{"compound": "As₂Te₂Se", "space_group": "R3̄m", "method": "rev-vdW-DF2", "net magnetic moment [μB per atom]": 0.00}
{"compound": "CaLa₇Y₂₄O₄₈", "space_group": "R3̄", "method": "HSE", "net magnetic moment [μB per atom]": 0.00}
{"compound": "V7Sn", "space_group": "I4/mmm", "method": "r²SCAN", "remark": "the magnetic order is undecided", "net magnetic moment [μB per atom]": 0.09}
{"compound": "Hf5BN4", "space_group": "Cmcm", "method": "r²SCAN", "net magnetic moment [μB per atom]": 0.00}